Q: What does r2SCAN+rVV10 give for the reaction Hf-O + NH3 → Hf-NH2 + H-O of one molecule with one Hf-O bond in amorphous phase of HfAl2O5 (encounter complex at a reactive Hf–O bond of 1.96 Å, one chosen for a low product, attacked Hf bound to 6 O, leaving O bound to 2 Hf, angle 139° to the bond) (remark: a learned potential made the glass; other bonds change too)?
A: The Bader charge of the attacked Hf is 2.62 e, the Bader charge of the leaving O is -1.25 e, the Bader charge of the molecule's N is -1.31 e and the Bader charge of the transferred H is 0.43 e.